Calculated properties

* InGaZnO4 in the amorphous state, H atom (neighbours Zn at 1.75 Å (which has 3 O), In at 2.13 Å (5 O); nearest O at 2.59 and 2.70 Å; H at 1.91 Å) at an O vacancy holding two H (charge +1; as two H on metals; the missing O was bonded to 3 In and 1 Zn; nearest metals Zn at 1.7 Å, In at 2.3 Å, In at 2.3 Å, In at 2.5 Å and Zn at 3.0 Å): r²SCAN (remark: a learned potential made the glass; the structure isn't a minimum in HSE06; this form is never the stable one in HSE06) s contribution to the local spin moment in the PAW sphere 0.136 electrons